{"compound": "OH-terminated α-cristobalite SiO2(101) with 4.9 single Si-OH groups per nm²", "system": "band of the C-C stretch of CH bonded to two C and Hf (the higher in wavenumber of 2 such; 2 modes per cell) at the reacting site before the step O-Hf(C5H5)(NMe2)2* → O-HfH(C5H5)(NMe2)* + MeN=CH2 (earlier: HfCp(NMe2)3 binds at O-H and loses NMe2 as HNMe2), 1.6 nm² supercell", "method": "rev-vdW-DF2", "average length of the bonds undergoing the stretching vibration [Å]": 1.421}
{"compound": "otherwise hydrogen-terminated Si(110) surface", "system": "band of the Si-H stretch of SiH bonded to three Si (one mode per cell) at the reacting site after the step NH3(g) → NH2* + H* (at two bonded surface atoms (bare Si and bare Si)), 1.3 nm² supercell", "method": "rev-vdW-DF2", "remark": "the product may have lower forms", "average length of the bonds undergoing the stretching vibration [Å]": 1.508}